- Ag3BaSb2 (space group C2/m), (110) face, 13.2 Å slab: MACE-MPA-0 (machine-learned potential) surface energy σ 0.51 J m⁻²
- NNi6Pd2 (space group Fm-3m), (111) face, 4.2 Å slab: BLYP (remark: doubtful: it includes the strain energy of another functional's geometry) surface energy σ 1.36 J m⁻²
- Al8Ir2Rh (space group Immm), (001) face, 11.4 Å slab: r²SCAN+SOC (remark: doubtful: it includes the strain energy of another functional's geometry) surface energy σ 1.82 J m⁻²
- K2NiF4-type Ca2SiO4 (space group I4/mmm), (100) surface, 5.3 Å film: PET-OMat-S (machine-learned potential) surface energy σ 1.21 J m⁻²
- AlCrCu (space group P4/nmm), (110) face, 8.3 Å slab: HSE12s (remark: doubtful: it includes the strain energy of another functional's geometry) surface energy σ 1.98 J m⁻²
- Cd2HgZn2Se5 (space group R3m), (11-20) surface, 4.2 Å film: SG4 (remark: doubtful: it includes the strain energy of another functional's geometry) surface energy σ 0.21 J m⁻²
- CoNi5Rh4 (space group C2/m), (100) face, 6.4 Å slab: r²SCAN surface energy σ 2.31 J m⁻²
- SrCrF6 (space group R-3m), (11-20) surface, 3.6 Å film: MS0 (remark: doubtful: it includes the strain energy of another functional's geometry) surface energy σ 0.17 J m⁻²
- Pt2W (space group Cmcm), (001) face, 6.8 Å slab: HSE06 (remark: doubtful: it includes the strain energy of another functional's geometry) surface energy σ 2.17 J m⁻²
- AlGaIn2Te4 (space group C2), (100) face, 17.6 Å slab: WC (remark: doubtful: it includes the strain energy of another functional's geometry) surface energy σ 0.31 J m⁻²
- SnTe3 (space group P4/mmm), (110) face, 15.7 Å slab: MACE-MPA-0 (machine-learned potential) surface energy σ 0.17 J m⁻²
- orthorhombic GdInO3, (100) face, 8.8 Å slab: HSE06 (remark: doubtful: it includes the strain energy of another functional's geometry) surface energy σ 1.23 J m⁻²